Calculated properties

- monoclinic TlCeP<sub>2</sub>S<sub>6</sub> [#14]: r2SCAN meta-GGA second-order elastic constant C<sub>11</sub> 35.0 GPa, second-order elastic constant C<sub>12</sub> 17.4 GPa, second-order elastic constant C<sub>13</sub> 14.7 GPa, second-order elastic constant C<sub>22</sub> 43.3 GPa, second-order elastic constant C<sub>23</sub> 25.8 GPa, second-order elastic constant C<sub>33</sub> 57.7 GPa
- monoclinic TlZnCrSe<sub>3</sub> [#11]: r2SCAN meta-GGA nearest-neighbour Zn–Se distance 2.40 Å, nearest-neighbour Cr–Se distance 2.49 Å, nearest-neighbour Tl–Se distance 3.25 Å
- YRuRhP2 [I-4m2]: r2SCAN meta-GGA real part ε<sub>1</sub> of the complex permittivity for 633 nm light 0.43, dielectric loss factor ε″ at 633 nm wavelength 17
- cubic BaSrBi [#216]: r2SCAN+rVV10 nearest-neighbour Ba–Bi distance 3.52 Å, nearest-neighbour Sr–Bi distance 3.52 Å
- cubic MgNi<sub>6</sub>ZnN<sub>2</sub> [#225]: r2SCAN meta-GGA average Mg Bader charge 1.58 e, average Ni Bader charge 0.11 e, average Zn Bader charge 0.28 e, average N Bader charge -1.26 e
- RhPtZnIn [Pmmm]: r2SCAN meta-GGA formation energy -0.54 eV atom⁻¹
- Pa2Br8Cl [C2/m]: r2SCAN+rVV10 electric field gradient (EFG) V<sub>zz</sub> at chlorine nuclei 10.3 ×10²¹ V/m², EFG asymmetry (Cl) 0.38, unsigned quadrupole coupling constant (QCC) of Cl 20.3 MHz, highest ν<sub>NQR</sub>(Cl) 10.4 MHz
- Ca2RuPt3Si4 [P-4m2], 99Ru Mössbauer spectrum: r2SCAN meta-GGA isomer shift at Ru nuclei with respect to a metallic Ru absorber -0.39 mm/s, nuclear quadrupole coupling constant of ruthenium 0.06 mm/s, electric field gradient (EFG) V<sub>zz</sub> at ruthenium nuclei 0.77 ×10²¹ V/m², EFG asymmetry (Ru) 0.00